First-principles data

According to DFT-LDA, CaTiO3 (perovskite, 8 f.u. cell, 1 Zn in place of Ca) (relaxed to zero stress, space group Pm, pseudocubic lattice a ≤ b ≤ c) (remark: not checked against measurements; the perovskite cell's tilts and polarity may come from its cation order) has a mean octahedron–anion–octahedron bond angle of 151.2 degrees and a max. cell-angle deviation from 90° of 1.4 degrees. At the DFT-LDA level, RbNbO3 in its perovskite form (stress-free, space group Amm2, pseudocubic axes a ≤ b ≤ c) (remark: not checked against measurements; the perovskite cell is probably only metastable; the structure is a saddle, not a minimum) shows a mean octahedron–anion–octahedron bond angle of 172.4 degrees and a max. cell-angle deviation from 90° of 0.1 degrees.